Simulation summary

the gas-phase dissociation LaH(OEt)2 → LaH(OEt) + OEt | ωB97M-V//ωB97X-D3(BJ) (remark: not checked against measurements; a structure keeps a stray imaginary mode) | BDE at 0 K: 4.81 eV
C interstitial near the Al2O3/4H-SiC(0001) interface, a-Al2O3/4H-SiC(0001) Si-face, interface 1, 1.1 Å into the a-Al2O3, q = +2: 1 Al + 2 O neighbours, q = -2: 3 Al + 1 O neighbours | HSE06 (remark: one site in one model) | net spin moment, q = 0: 0.00 μB | nearest-neighbour distance of the C atom (C–O), q = 0: 1.250 Å | q_IAO(C), charge state 0: -0.12 e
amorphous oxide with a metal composition of In:Ga:Zn = 3:1:1, In atom (bonded to 4 O at 2.05 to 2.10 Å), pristine structure from quench run 5 | r2SCAN (remark: such values missed their lab check, which had only other elements; a learned potential made the glass) | ¹¹⁵In nuclear quadrupole coupling constant (C_Q): 228 MHz | ηQ: 0.52
H at an interstitial site in amorphous In-Ga-Zn oxide (In:Ga:Zn = 4:1:1 at. ratio), simulation cell of 174 atoms, sample ID 5, Fermi level at the conduction band bottom, energies vs. ½H2 | HISS (remark: a learned potential made the glass; not checked against measurements; corrected for the glass's own relaxation) | formation energy E^f[X^q] of the lowest-energy site, q = +1: -1.03 eV
θ-Al2O3 (C2/m), interstitial Au, in the lowest form on its migration path | r2SCAN (remark: a rival form or path lies close; not checked against measurements) | ΔV_rel (q = +1, EF = EV): 20.3 Å^3 | ΔV_rel (q = +1, EF = EC): 27.4 Å^3
sublimation 1/4 Zn4(C5H9O2)4(Et)4(s) → ZnC7H14O2(g) (C5H9O2 has SMILES [O-]CC1CCCO1), 2 formula units per primitive cell of the I41/a molecular crystal | rev-vdW-DF2 (remark: this method missed its lab check on differences between like compounds; this functional's sublimation energies depend on the pseudopotentials) | ΔE_sub (static, no vibrations): 131.8 kJ/mol | heat of sublimation at 298 K: 128.8 kJ/mol
amorphous ZrO2 on amorphous Al2O3, O atom (bonded to 2 Al at 1.72 to 1.76 Å with an angle of 139°; 5.2 Å from the defect's centre; 5.5 Å into the amorphous Al2O3 from the interface) at an O vacancy (charge 0; 3.0 Å into the amorphous Al2O3 from the interface) in a stack | HSE06 ΔSCF (remark: atoms' shifts narrowly missed their lab check; one small model of the interface) | O 1s core-level shift relative to the same atom in the defect-free structure: 0.45 eV
β-gallium oxide, titanium replacing gallium next to zinc replacing gallium, most favourable atomic arrangement for each defect charge | DD-r²SCAN (remark: not checked against measurements) | ΔV_rel (q = +1, EF = EV): 5.4 Å^3 | ΔV_rel (q = +1, EF = EC): 12.6 Å^3
alpha-gallium nitride, boron replacing gallium next to a native nitrogen interstitial, charge state 0, Cs symmetry | RPBE at r²SCAN's lattice | N–N bond length at the defect: 1.366 Å | length of the shortest B–N bond at the defect center: 1.501 Å
O diffusion along the Σ9 (114)[1-10] symmetric tilt grain boundary in bcc Mo | RPBE (remark: the same calculation in r2SCAN missed its lab check; the path in the bulk is nearly flat, and its top is unsure) | change in diffusion activation energy from bulk to boundary (direction of lowest activation energy): 0.70 eV
Ti3AlC(001)/m-HfO2(001)/Ti3AlC(001) MIM structure, C atom (bonded to 6 Ti at 2.01 to 2.16 Å; 4.1 Å from the defect's centre; 2.0 Å into the electrode from the electrode's outer plane) at F on C's site (2.1 Å into the electrode from the electrode's outer plane) in a stack | r²SCAN ΔSCF (remark: atoms' shifts narrowly missed their lab check; one small model of the interface; includes a wider rearrangement of the stack; the stack's own moments are left out) | C 1s core-level shift relative to the same atom in the defect-free structure: 0.08 eV
ordered In0.25Al0.75As (P-43m, #215), phosphorus replacing indium, atomically ordered alloy | r²SCAN with HSE06 band edges | (2+/1+) double donor level above the valence band: 0.80 eV | (2+/1+) double donor level below the conduction band: 1.35 eV | (1+/0) donor level above the valence band: 1.20 eV | (1+/0) donor level below the conduction band: 0.95 eV | (0/1-) acceptor level above the valence band: 1.85 eV | (0/1-) acceptor level below the conduction band: 0.30 eV